Simulation summary

cubic BAs(110) covered by CdI2-type PdTe2(0001) / r2SCAN+rVV10 / shortest distance across the interface 2.32 Å / dipole potential step across the interface -0.111 eV
antifluorite Na2O(111)/tetragonal Sr2TiO4(001) / r2SCAN+rVV10 with HSE06 band edges / VBM of Na2O relative to Sr2TiO4 0.431 eV / CBM of Na2O relative to Sr2TiO4 0.488 eV
interface of PbTiO3 with NaSbO3, coherently strained to (001)-oriented LSAT / a dielectric-dependent hybrid + SOC / VBM of PbTiO3 relative to NaSbO3 2.21 eV / calculated bandgap of PbTiO3 2.30 eV / calculated bandgap of NaSbO3 3.63 eV
Fm-3m TaN(100) on I4/mmm Sr2TiO4(001) / r2SCAN+rVV10 (remark: this method failed a lab check: work of separation) / work of separation (WoS) 1.07 J m-2
monolayer MoSSe (Se side down) on graphite / r2SCAN+rVV10 / work of separation without relaxation 0.336 J m-2 / interlayer distance 3.49 Å / contact work function 4.28 eV / sheet-induced vacuum level shift 0.991 eV
cubic BeS(110) covered by cubic FeNi3(110) / r2SCAN+rVV10 (remark: this method failed a lab check: work of separation) / work of separation (WoS) 1.92 J m-2
BaSrPbTiO6 in I-4, tetragonal / r2SCAN / formation energy per atom -2.64 eV atom⁻¹
Re/Ge(110) interface / r2SCAN with HSE06 band edges / Schottky barrier to the conduction band 0.388 eV / Schottky barrier to the valence band 0.264 eV
In0.5625Ga0.4375As/In0.25Ga0.75As0.75Sb0.25 on InP(001) / HSE06 + SOC / CBM of In0.25Ga0.75As0.75Sb0.25 relative to In0.5625Ga0.4375As 0.192 eV / VBM of In0.5625Ga0.4375As relative to In0.25Ga0.75As0.75Sb0.25 -0.259 eV / calculated bandgap of In0.5625Ga0.4375As 0.601 eV / calculated bandgap of In0.25Ga0.75As0.75Sb0.25 0.534 eV
TaNiB in P-62m, hexagonal / r2SCAN / formation energy per atom -0.60 eV atom⁻¹
hexagonal AlN(11-20) covered by hexagonal HfB2(11-20), coincidence cell 3 / r2SCAN+rVV10 / shortest distance across the interface 1.67 Å / dipole potential step across the interface 1.72 eV
F-43m CuCl(110) on Ia-3 Dy2O3(110) / r2SCAN+rVV10 with HSE06 band edges (remark: 4f levels left out) / VBM of CuCl relative to Dy2O3 2.66 eV / CBM of CuCl relative to Dy2O3 -0.466 eV
interface of Ga0.125In0.875As with In0.3125Al0.1875Ga0.5Sb, coherently strained to (110)-oriented In0.875Al0.125As / HSE06 + SOC / CBM of In0.3125Al0.1875Ga0.5Sb relative to Ga0.125In0.875As 0.945 eV / VBM of Ga0.125In0.875As relative to In0.3125Al0.1875Ga0.5Sb -0.742 eV / calculated bandgap of Ga0.125In0.875As 0.337 eV / calculated bandgap of In0.3125Al0.1875Ga0.5Sb 0.539 eV
P63/mmc Be(0001) on Pnma Mg2SiO4(100), fit 2 / r2SCAN+rVV10 with HSE06 band edges (remark: this method failed a lab check: a barrier's change between two metals on one substrate) / Schottky barrier to the conduction band 3.30 eV / Schottky barrier to the valence band 3.48 eV
cubic NaBr(100) covered by tetragonal Ba2Nb5O9(001) / r2SCAN+rVV10 / shortest distance across the interface 2.72 Å / dipole potential step across the interface -1.01 eV
P63/mmc BN(0001) on Pnma SnS(100) / r2SCAN+rVV10 with HSE06 band edges / VBM of BN relative to SnS -2.12 eV / CBM of BN relative to SnS 2.17 eV
cubic BaF2(110) covered by cubic CsF(100) / r2SCAN+rVV10 / work of separation (WoS) 0.574 J m-2 / shortest distance across the interface 2.69 Å / dipole potential step across the interface -0.306 eV
P-62m SrAs(10-10) on Amm2 BaTiO3(100) / r2SCAN+rVV10 with HSE06 band edges / VBM of SrAs relative to BaTiO3 3.33 eV / CBM of SrAs relative to BaTiO3 0.389 eV
Pm-3m BaZrO3(100) on I4/mmm Ba2ZrO4(001) / r2SCAN+rVV10 with HSE06 band edges / VBM of BaZrO3 relative to Ba2ZrO4 -0.108 eV / CBM of BaZrO3 relative to Ba2ZrO4 -0.0391 eV
Im-3m Fe(110) on R-3c GaF3(10-14) / r2SCAN+rVV10 with HSE06 band edges (remark: this method failed a lab check: a barrier's change between two metals on one substrate) / Schottky barrier to the conduction band 2.02 eV / Schottky barrier to the valence band 5.74 eV
hexagonal WSe2(0001)/hexagonal CdSe(0001)A / r2SCAN+rVV10 with HSE06 band edges / VBM of WSe2 relative to CdSe 1.12 eV / CBM of WSe2 relative to CdSe 1.08 eV
cubic LiBr(100)/monoclinic Cu2GeSe3(010), coincidence cell 2 / r2SCAN+rVV10 with HSE06 band edges / VBM of LiBr relative to Cu2GeSe3 -2.44 eV / CBM of LiBr relative to Cu2GeSe3 3.21 eV
ML PtSe2 in contact with TaS2 / r2SCAN+rVV10 / work of separation without relaxation 0.301 J m-2 / interlayer distance 3.25 Å / contact work function 6.14 eV / sheet-induced vacuum level shift -0.415 eV
In3Zr4SnTe4 in Pmmm, orthorhombic / r2SCAN / magnetization M 0.00 μ_B/atom
Ba4PbTi3O12 in Pm, monoclinic / PBEsol / shear modulus 75 GPa / Young's modulus of elasticity 187 GPa
tetragonal Pb2ZrTiO6(100) [perovskite (110)] covered by tetragonal SnO2(100) / r2SCAN+rVV10 / shortest distance across the interface 1.95 Å
ZnTe/MgSe on MgSe(001) / HSE06 + SOC / CBM of MgSe relative to ZnTe -0.415 eV / VBM of ZnTe relative to MgSe 1.92 eV / calculated bandgap of ZnTe 2.02 eV / calculated bandgap of MgSe 3.52 eV
ThCuSn in P6_3/mmc, hexagonal / r2SCAN+rVV10 / bulk modulus B0 101 GPa
Fm-3m YN(100) on Pca21 ZrO2(110), fit 2 / r2SCAN+rVV10 with HSE06 band edges / VBM of YN relative to ZrO2 2.31 eV / CBM of YN relative to ZrO2 -2.13 eV
interface of AlP with GaP0.125As0.875, coherently strained to (001)-oriented GaP / HSE06 + SOC / CBM of GaP0.125As0.875 relative to AlP 0.619 eV / VBM of AlP relative to GaP0.125As0.875 -1.26 eV / calculated bandgap of AlP 2.20 eV / calculated bandgap of GaP0.125As0.875 1.56 eV
film of rhombohedral Sb(0001) on cubic CdF2(111) / r2SCAN+rVV10 with HSE06 band edges (remark: this method failed a lab check: a barrier's change between two metals on one substrate) / Schottky barrier to the conduction band 0.642 eV / Schottky barrier to the valence band 4.58 eV
monoclinic In2Ge2O7(010) covered by tetragonal SnO2(110) / r2SCAN+rVV10 / work of separation (WoS) 1.19 J m-2 / shortest distance across the interface 2.03 Å / dipole potential step across the interface 0.602 eV